* aqueous conversion of [Co(NO3)2(H2O)3] (distorted pentagonal bipyramidal, quartet, ligand bound by 4 O) to [Co(NO3)2(H2O)4] (octahedral, quartet, ligand bound by 2 O), balanced by liquid water; ligand, in any protonation state: nitrate: PBE0-D3(BJ)/SMD//B3LYP-D4 with no outer waters (remark: not checked against measurements) standard Gibbs energy difference (products − reactants) at 25 °C 0.5 kJ mol⁻¹
* aqueous conversion of [Zn(H2PO4)(H2O)5]⁺ (octahedral, singlet, ligand bound by 1 phosphoryl O, protonated at phosphoryl O ×2) to [Zn(H2PO4)(H2O)4]⁺ (trigonal bipyramidal, singlet, ligand bound by 1 phosphoryl O, protonated at phosphoryl O ×2), balanced by liquid water; ligand, in any protonation state: phosphate: ωB97M-V/SMD//B3LYP-D4 with no outer waters (remark: not checked against measurements) standard Gibbs energy difference (products − reactants) at 25 °C 12.4 kJ mol⁻¹